Calculated properties

Ba6Au2NS [P21/c]; r²SCAN+rVV10; EFG Vzz (Au): -15.7 ×10²¹ V/m²; EFG asymmetry (Au): 0.97; unsigned quadrupole coupling constant (QCC) of Au: 208 MHz; highest zero-field quadrupole resonance frequency of the Au nuclei: 119 MHz